DFT results

OFR2 run on Fe6CoSi (space group P4/mmm) finished: density of states within about 0.2 eV of the Fermi energy = 0.730 states/eV per atom, electron spin polarization in an energy window around EF = -23.96 %, largest local spin magnetic moment μ_spin = 2.402 μ_B
r²SCAN run on Ba2AlGaSn2H2 (space group P3m1), uniaxial strain ∥ [0001]: +2.25% finished: electron effective mass = 0.07 m₀
rev-vdW-DF2 run on HfTaTeSSe2 (space group C2/m) finished: volume per atom = 24.2 Å3/atom
LDA run on MnFeAu4Zn2 (space group P4/mmm) finished: density of states within about 0.2 eV of the Fermi energy = 0.530 states/eV per atom, electron spin polarization in an energy window around EF = -44.28 %, largest local spin magnetic moment μ_spin = 3.948 μ_B
r²SCAN run on Hg2CdTe3 (space group I4/mmm) finished: volume per atom = 28.3 Å3/atom
MS-B86bl run on SnPbSSe (space group P2/m) finished: volume per atom = 27.2 Å3/atom
SCAN+rVV10 run on V3Se (space group I-42m), uniaxial strain ∥ [001]: +3% finished: theoretical E_gap = 0.00 eV
HSE06 run on PdNi2InSb (space group P3m1) finished: bulk elastic modulus = 133 GPa
LAK run on Ru2CoAl4 (space group R-3m) finished: volume per atom = 14.5 Å3/atom
GFN1-xTB (tight binding) run on W4S7Te (space group P3m1) finished: electron effective mass = 0.94 m₀
SevenNet-l3i5 (machine-learned potential) run on ScSeS (space group P-1) finished: bulk elastic modulus = 40 GPa
optB88-vdW run on ZrW2MoSe3S5 (space group Pm), +1% uniaxial strain along [100] finished: density of states within about 0.4 eV of the Fermi energy = 0.299 states/eV per atom
SevenNet-l3i5 (machine-learned potential) run on Cd2Pb3Sn3S8 (space group Pmm2), uniaxial strain ∥ [100]: +0.5% finished: total energy per atom referenced to zero strain = 0.093 meV/atom, σ (uniaxial, tension positive) = 0.239 GPa
HSE06 run on Ru2CuAl (space group P4/mmm) (remark: doubtful: it includes the strain energy of another functional's geometry) finished: formation enthalpy = -0.17 eV per atom
PBEsol run on In2Ga2AsSb3 (space group R-3m) finished: isotropic shear modulus μ (Hill approximation) = 22.82 GPa, Hill Young's modulus EH = 61.04 GPa, elastic constant C11 = 92.87 GPa, elastic constant C12 = 39.11 GPa, elastic constant C13 = 54.91 GPa, elastic constant C33 = 79.81 GPa
optB88-vdW run on Nb4W (space group I4/m) finished: density of states within about 0.2 eV of the Fermi energy = 1.171 states/eV per atom
r²SCAN run on TiW2CrN4 (space group P3m1) finished: density of states within about 0.4 eV of the Fermi energy = 0.522 states/eV per atom
BLYP run on HfZr3Co4Pt4In4 (space group P-43m) (remark: doubtful: it includes the strain energy of another functional's geometry) finished: formation enthalpy = -0.44 eV per atom
rev-vdW-DF2 run on Cr5Al (space group C2/m) finished: density of states within about 0.2 eV of the Fermi energy = 0.701 states/eV per atom
r²SCAN run on CoSn (space group C2/m) finished: volume per atom = 16.1 Å3/atom
vdW-DF-cx run on NaAlSi (space group P4/nmm), +2% equibiaxial strain in (001) finished: lowest zone-centre optic mode frequency (negative when imaginary) = 118.4 cm-1
HSE06+D3(BJ) run on NbPt2Se6 (space group C2/m) finished: density of states within about 0.2 eV of the Fermi energy = 0.240 states/eV per atom
r2SCAN+rVV10 run on Ru3Co (space group Imm2) finished: theoretical E_gap = 0.00 eV
N12 run on Ti4Ni2Si3Ge (space group Amm2), at the lattice parameters of Ti4Pd2Si3Ge finished: theoretical E_gap = 0.00 eV